Simulation summary

r2SCAN+rVV10 run on single copper adatom on Ru(0001) whose surface layer is a quarter Au (remark: the slab's magnetism may be an artefact; the added element's arrangement is assumed) finished: shortest adatom–Ru bond length at the saddle point of the hop with the lowest activation energy = 2.37 Å, transition-state height above the clean surface's topmost atom, for the lowest-barrier hop = 1.80 Å, q_Bader at the saddle point of the easiest hop = 0.18 e, absolute Hirshfeld spin moment of the adatom at the saddle point of the easiest hop = 0.00 μB